Formula  Space group  Method  Result  measured
HoPtSb  F-43m  r²SCAN  average electronic permittivity εel 18.09  -
CaZn3O4  Amm2  r²SCAN  average electronic permittivity εel 4.17  -
TeSe2  R-3m  r²SCAN+rVV10 and r²SCAN  average electronic permittivity εel 15.93  -
Cu2CdGeSe2S2  Fmm2  r²SCAN  average electronic permittivity εel 9.60  -
SrNb6O16  Amm2  r²SCAN  average electronic permittivity εel 5.73  -
NH4TiOF3  Pma2  r²SCAN+rVV10 and r²SCAN  average electronic permittivity εel 3.18  -
Na2BeGeCl6  R3  r²SCAN  average electronic permittivity εel 2.80; mean static relative permittivity εs 6.1; mean energy ⟨ħω⟩ of the polar phonon modes 27 meV; average phonon energy 23 meV  -
BiSb3Te6  R3m  r²SCAN+rVV10 and r²SCAN  average electronic permittivity εel 33.29  -
Cu2BeSnTe4  I-4  r²SCAN+rVV10 and r²SCAN  average electronic permittivity εel 13.18  -
Ag2GeO3  Cmc2_1  r²SCAN  average electronic permittivity εel 5.27  -
Cu2In2TeS3  C2  r²SCAN  average electronic permittivity εel 10.14  -
magnetoplumbite-type SrAl12O19  -  r²SCAN  average electronic permittivity εel 3.09  -
Lu3BiO3  C2/m  r²SCAN  average electronic permittivity εel 9.55  -
Sr4Al6O12(SO4)  I-43m  r²SCAN  average electronic permittivity εel 2.52  -
ZnTa2O6  P42/mnm  r²SCAN  average electronic permittivity εel 5.10; mean static relative permittivity εs 34.8; mean energy ⟨ħω⟩ of the polar phonon modes 83 meV; average phonon energy 45 meV  ZnTa2O6 (Pbcn): static permittivity = 38 (ceramic, microwave frequency)
Cu2HgSiSe2S2  Fmm2  r²SCAN  average electronic permittivity εel 9.54  -